DFT results

At the rev-vdW-DF2 level, C6Br3Cl3 (space group #15) shows a calculated minimum direct band gap of 2.563 eV.
At the r2SCAN meta-GGA level, TaVAu4Ni2 (space group #21) (on the lattice of TaVPt4Ni2) shows a near-Fermi-level density of states (DOS, window half-width ≈ 0.2 eV) of 0.595 states/eV per atom, a DOS spin polarization near EF of 37.20 % and a largest local magnetic moment (spin contribution) of 2.101 μ_B.
According to r2SCAN meta-GGA, Ga3AlP2As2 (space group #42) (+1% biaxial strain in the (100) plane) has a calculated minimum direct band gap of 1.685 eV.
At the SevenNet-0+D3(BJ) (machine-learned potential) level, Cs2CaMgAg2S4 (space group #21) (remark: without LO-TO splitting) shows a top zone-centre optical mode of 330 cm-1.